DFT results

1. LiCu<sub>2</sub>ZnTe<sub>4</sub> [I-42m]: r2SCAN+rVV10, for the best-conducting or the mean polarisation first plasmon energy E<sub>p</sub> (best-conducting or mean polarisation) 2.17 eV
2. Sr<sub>2</sub>CaGa<sub>8</sub> [Immm], wavelength: 633, thickness: 10: r2SCAN, for the best-conducting or the mean polarisation (remark: above a zero of ε1 at 1.29 eV that is too damped to count) first plasmon energy E<sub>p</sub> (best-conducting or mean polarisation) 12.84 eV
3. Na<sub>2</sub>PdSn [F-43m]: r2SCAN+rVV10, for the best-conducting or the mean polarisation (remark: above a zero of ε1 at 2.43 eV that is too damped to count) first plasmon energy E<sub>p</sub> (best-conducting or mean polarisation) 11.38 eV
4. In6SnO7(OH)7 [P1], wavelength: 633, thickness: 10: r2SCAN, for the best-conducting or the mean polarisation first plasmon energy E<sub>p</sub> (best-conducting or mean polarisation) 1.51 eV, photon energy for an interband contribution of 1 to the imaginary permittivity (light polarized along the best-conducting direction or polarization-averaged) 5.14 eV
5. Mn<sub>3</sub>Pt [P6<sub>3</sub>/mmc]: r2SCAN, for the best-conducting or the mean polarisation (remark: above a zero of ε1 at 1.11 eV that is too damped to count) first plasmon energy E<sub>p</sub> (best-conducting or mean polarisation) 11.17 eV
6. Lu<sub>3</sub>AsSeS [Imm2]: r2SCAN+rVV10, for the best-conducting or the mean polarisation first plasmon energy E<sub>p</sub> (best-conducting or mean polarisation) 2.06 eV
7. LiCuSi [Pnma]: r2SCAN, for the best-conducting or the mean polarisation first plasmon energy E<sub>p</sub> (best-conducting or mean polarisation) 3.30 eV
8. Cu9Zn7Ga2 [P-31m]: r2SCAN, for the best-conducting or the mean polarisation first plasmon energy E<sub>p</sub> (best-conducting or mean polarisation) 13.88 eV